| crystal | space group | functional | remark | average volume per atom [Å³/atom] |
|---|---|---|---|---|
| Zn₄FeSc₂Ge₂ | I4/mmm, No. 139 | HISS | doubtful | 17 |
| ScPtSi | I41md | MACE-MPA-0 (machine-learned potential) | - | 18 |